Calculated properties

Q: What does DFT (r2SCAN) give for Ca₅MgZn₂ in I4/mcm?
A: The resistivity–mean free path product along the worst axis is 18.2 ×10⁻¹⁶ Ω m².

Task: estimate the DFT (r2SCAN) result for Ni₄Pd₃V in I4/mmm.
Answer: resistivity–mean free path product along the worst axis 15.2 ×10⁻¹⁶ Ω m² and spin polarization P of the electric current 7 %